{"formula": "Ag3Cd2HgP3S12", "sg": "#5", "xc": "LDA", "remark": "doubtful: it includes the strain energy of another functional's geometry", "ΔE_mix vs. I-4 AgHgPS4 and I-4 AgCdPS4 [meV per atom]": -0.194}